Simulation summary

Compound, System, Theory, Remark, Bonded Co–H distance [Å], Shortest Co–Co bond length [Å], Maximum Co–Co bond length [Å], Co(surface)-S(adsorbate) bond distance [Å]
clean Co(0001), "surface Co atom (bonded to H and 9 Co, and to S of the adsorbate; 0.2 Å above the adsorbate-free surface's top heavy atom; one of 2 alike) beside reacted H2S (split into S (on Co) and 2 × H (on Co)), 1.19 nm⁻² coverage", r2SCAN+rVV10, other products may be lower, 1.74, 2.45, 2.53, 2.21